| Crystal | Space group | System | Method | Computed VBM–CBM gap [eV] | experimental value |
|---|---|---|---|---|---|
| monoclinic Ba-Sr-Au-Sn compound BaSrAu2Sn | C2 | - | SCAN+rVV10 | 0.00 | - |
| rhombohedral La-Au-Ag-Ga compound LaAu4AgGa2 (11-20) surface | R-3m | 11.1 Å film | HSE | 0.00 | - |
| monoclinic Nb2S6Se4Sn3 | Cm | isolated sheet, 2 layers | HISS | 0.52 | - |
| tetragonal yttrium tin selenide (Y5SnSe4) | I4/m | (100) slab, 9.2 Å film | HSE | 0.00 | - |
| tetragonal OSeZn2 (110) surface | I-42d | 3.6 Å film | HSE | 3.76 | - |
| monoclinic Li-Ag-Cu compound LiAgCu16 | C2/m | - | HSE | 0.00 | - |
| Ca2Co2BC | Imma | - | LDA | 0.00 | - |
| V2MoMn | F-43m | (110) surface, 8.3 Å film | HSE | 0.00 | - |
| Fe-Ir-Pt compound FeIr2Pt | - | (100)-oriented film, about 8 Å thick | HSE | 0.00 | - |
| tetragonal CdHg4SSe4 (100) surface | I-4m2 | 8.6 Å film | HISS | 1.71 | - |
| monoclinic In-Ga-Bi compound In6GaBi2 (100) surface | C2/m | 9.2 Å film | HISS | 0.00 | - |
| calcium oxide (CaO) | - | - | r²SCAN | 4.20 | band gap 7.0 eV (NaCl type, approximate value) |